Simulation summary

MgCd7Se3Te5 [Cm] was studied in HSE, where its theoretical maximum gap around the Fermi energy equals 1.520 eV and its theoretical energy gap between occupied and unoccupied states equals 1.520 eV.

Within r²SCAN, Au₄In₃Sb₃ [P3m1] is found to have an electronic DOS in a window of about ±0.4 eV centered on the Fermi energy of 0.376 states/eV per atom.

A neutral arsenic vacancy (VAs) (site 4 of 7) in In₄GaAl₂As₇ [Cm] (42-atom simulation cell) was studied in HISS (remark: doubtful), where its theoretical maximum gap around the Fermi energy equals 0.993 eV and its M_tot per cell equals 1 μ_B.

Within HSE, Zr₄C₂NO [Cmmm] is found to have a theoretical band gap of 0.00 eV.

Within r2SCAN+D3(BJ), Sr₂CeO₄(100) surface [Pbam] (9.1 Å slab) is found to have a conduction band minimum below the vacuum level of 2.75 eV.

In substituting for Al in Co2AlSi2 [P-3m1] (1 in 9) was studied in GGA-PBEsol, where its electronic DOS in a window of about ±0.4 eV centered on the Fermi energy equals 0.343 states/eV per atom.

Within HSE, the (010) surface of Cs2PbSbH [P21/m] (7.0 Å film) is found to have a theoretical band gap of 1.40 eV.

Nitrogen on the sulfur site (NS) (site 1 of 6) in Hg₂Zn₅S₆Se [Cm] (x_N = 16.7%) was studied in GGA-PBEsol (remark: doubtful), where its M_tot per cell equals 0.105 μ_B and its highest spin magnetic moment among all atomic sites equals 0.042 μ_B.